GGA-PBEsol run on Fe5Ga (space group C2/m), (010) surface, 8.0 Å film finished: E_vac − EF = 4.90 eV
GGA-PBEsol run on Ti5PdSb2(101) surface (space group I4/mcm), 11.5 Å film finished: E_vac − EF = 3.96 eV
BEEF-vdW run on Mg2Y3Ag (space group P4/mmm), (110) surface, 10.4 Å film finished: E_vac − EF = 3.69 eV
r²SCAN run on Nb2V2CN3(11-20) surface (space group P3m1), 7.2 Å film (remark: doubtful) finished: E_vac − EF = 3.88 eV
r²SCAN run on Hf2Mo3Si4(100) surface (space group P21/c), 12.5 Å film finished: E_vac − EF = 4.60 eV
r2SCAN+rVV10 run on Ni2CuAl2(11-20) surface (space group P3m1), 5.9 Å film finished: E_vac − EF = 4.74 eV
optB88-vdW run on Ba3In2Bi4(010) surface (space group C2/m), 9.8 Å film finished: E_vac − EF = 3.52 eV
vdW-DF3-opt2 run on WPtAu(001) surface (space group P4/nmm), 12.3 Å film (remark: doubtful) finished: E_vac − EF = 5.36 eV
GGA-PBEsol run on Zr4InGeN2 (space group P-6m2), (11-20) surface, 4.9 Å film finished: E_vac − EF = 3.32 eV
HSE run on TaNb7 (space group I4/mmm), (100) surface, 4.6 Å film finished: E_vac − EF = 4.50 eV
r²SCAN run on Co2Ge3 (space group C2/c), (010) surface, 4.9 Å film finished: E_vac − EF = 4.74 eV
HSEsol run on V2MoMn, (110) film, about 8 Å thick, with Hf for the outermost Mn finished: E_vac − EF = 4.64 eV
HSE run on Y4RuPt3 (space group P4/mmm), (110) surface, 12.1 Å film finished: E_vac − EF = 3.37 eV
r2SCAN+rVV10 run on Mn2Ga5(100) surface (space group P4/mbm), 13.0 Å film finished: E_vac − EF = 4.24 eV
GGA-PBEsol run on ScZr8, (001) thin film, about 9 Å thick, with Y for the outermost Sc finished: E_vac − EF = 3.84 eV
r²SCAN run on MoNiAs(10-10) surface (space group P-62m), 20.6 Å film finished: E_vac − EF = 4.24 eV
BLYP+SOC run on WCo4Al (space group P-3m1), (10-10) surface, 4.0 Å film finished: E_vac − EF = 4.07 eV
HSE run on Sc2CuGa2(100) surface (space group P4/mbm), 6.4 Å film finished: E_vac − EF = 3.38 eV
r2SCAN+SOC run on Sc2RhPd(110) surface (space group P4/mmm), 11.3 Å film finished: E_vac − EF = 3.89 eV
HSEsol run on Fe2Co2PtNi(10-10) surface (space group P-3m1), 3.5 Å film finished: E_vac − EF = 3.91 eV
r²SCAN run on La6Te3SeS2 (space group C2/m), (010) surface, 19.3 Å film finished: E_vac − EF = 2.38 eV
GGA-PBEsol run on Hf2Mo2C3(001) surface (space group C2/m), 15.6 Å film finished: E_vac − EF = 4.02 eV
N12 run on Au5CuBi4, (110) thin film, about 12 Å thick, with P for the outermost Bi finished: E_vac − EF = 4.35 eV
DFT-LDA run on Cr4SnS8(001) surface (space group F-43m), 10.0 Å film finished: E_vac − EF = 5.26 eV
HSE run on PtAg2Cu4 (space group R3m), (11-20) surface, 5.4 Å film finished: E_vac − EF = 4.36 eV
GGA-PBEsol run on Pd2Ge(101) surface (space group I4/mmm), 13.3 Å film finished: E_vac − EF = 4.60 eV
r²SCAN run on Ti2Fe(100) surface (space group I4/mmm), 8.9 Å film (remark: doubtful) finished: E_vac − EF = 3.75 eV
GGA-PBEsol run on W2SnTeS3Se2, ultrathin sheet (remark: doubtful) finished: E_vac − EF = 4.79 eV
r2SCAN+D3(BJ)-ATM run on Y4N3 (space group R-3m), (11-20) surface, 6.9 Å film finished: E_vac − EF = 3.02 eV
r²SCAN run on RhAu8(100) surface (space group I4/mmm), 8.6 Å film (remark: doubtful) finished: E_vac − EF = 5.05 eV
r²SCAN run on BaZn2InSn, (100) film, about 9 Å thick (on the ordered crystal's own axes), with Ag for the outermost In finished: E_vac − EF = 3.25 eV
GGA-PBEsol run on Cs2AgIrCl6(110) surface (space group Fm-3m), 10.7 Å film (remark: doubtful) finished: E_vac − EF = 5.35 eV